First-principles data

formula & space group & method & remark & E$_{form}$ [eV/atom] \\
\hline
Al6 C5 N1 Ti12 & #162 & vdW-DF-cx & doubtful: it includes the strain energy of another functional's geometry & -0.88 \\
Au4 Cu1 Ga3 La2 & #115 & rSCAN & doubtful: it includes the strain energy of another functional's geometry & -0.67 \\
Ag1 Sr2 & #62 & vdW-DF3-opt1 & doubtful: it includes the strain energy of another functional's geometry & -0.22 \\
hafnium(IV) nitride (Hf$_{3}$N$_{4}$) & #166 & r2SCAN+SOC & doubtful: it includes the strain energy of another functional's geometry & -1.79 \\